Q: What does r²SCAN give for an O atom (neighbours In at 2.04 Å (which has 4 O), In at 2.07 Å (5 O), In at 2.15 Å (5 O); 2.58 Å from the defect) at an O vacancy holding one H (charge +1; as H on metal; the missing O was bonded to 3 In; nearest metals In at 2.0 Å, In at 2.3 Å, In at 2.4 Å, In at 3.1 Å and In at 3.6 Å) in amorphous phase of In-Ga-Zn-O with 10:1:1 cation stoichiometry (remark: such values missed their lab check; a learned potential made the glass)?
A: The ¹⁷O quadrupolar coupling constant C_Q is 5.28 MHz and the η (EFG) is 0.32.